Calculated properties

| Compound | Theory | Remark | Result |
|---|---|---|---|
| amorphous Ge48Te29Se23 | r²SCAN | a learned potential made the glass | static dielectric constant 26.3 |
| a-(In$_{2}$O$_{3}$)$_{0.55}$(WO$_{3}$)$_{0.248}$(MgO)$_{0.202}$ | r²SCAN+rVV10 | a learned potential made the glass | density 6.693 g/cm³; Young's modulus 96.8 GPa; mean coordination of the cations 5.56; mean bond length 2.100 Å; formation energy -2.02 eV/atom |
| a-Si$_{0.79}$B$_{0.21}$O$_{1.175}$N$_{0.48}$ | r²SCAN | a learned potential made the glass | static dielectric constant 4.83 |
| a-(TiO$_{2}$)$_{0.758}$(Ta$_{2}$O$_{5}$)$_{0.205}$(Nb$_{2}$O$_{5}$)$_{0.037}$ | r²SCAN | a learned potential made the glass | static dielectric constant 26.1 |
| amorphous Ge41As20Sb8Te31 | r²SCAN+rVV10 | a learned potential made the glass | density 5.421 g/cm³; Young's modulus 34.9 GPa; mean coordination 3.15; mean bond length 2.614 Å; formation energy 0.0917 eV/atom |
| a-(In$_{2}$O$_{3}$)$_{0.293}$(SnO$_{2}$)$_{0.571}$(Ga$_{2}$O$_{3}$)$_{0.136}$ | r²SCAN | a learned potential made the glass | static dielectric constant 14.9 |
| a-(Ta$_{2}$O$_{5}$)$_{0.491}$(Nb$_{2}$O$_{5}$)$_{0.327}$(SiO$_{2}$)$_{0.182}$ | r²SCAN with HSE06's shift | a learned potential made the glass | calculated Tauc gap 4.37 eV; refractive index at 633 nm 2.051 |
| amorphous Si56La25Al11Ca8 oxide | r²SCAN+rVV10 | a learned potential made the glass | density 3.626 g/cm³; Young's modulus 70.0 GPa; mean coordination of the cations 4.99; mean bond length 2.035 Å; formation energy -3.25 eV/atom |
| a-In$_{5}$Si$_{21}$Te$_{52}$Se$_{22}$ | r²SCAN with HSE06's shift | a learned potential made the glass; this method failed a lab check: Tauc gap, between like materials | calculated Tauc gap 1.10 eV |
| amorphous Sn75W15In10 oxide | r²SCAN | a learned potential made the glass | static dielectric constant 15.4 |
| a-(HfO$_{2}$)$_{0.615}$(La$_{2}$O$_{3}$)$_{0.183}$(TiO$_{2}$)$_{0.201}$ | r²SCAN | a learned potential made the glass | static dielectric constant 22.3 |
| a-Si$_{48}$N$_{47}$H$_{5}$ (at.%, mass density 2.860 g cm⁻³) | r²SCAN+rVV10 | a learned potential made the glass | Young's modulus 223 GPa; mean bond length 1.836 Å; formation energy -0.796 eV/atom; pressure -0.85 GPa |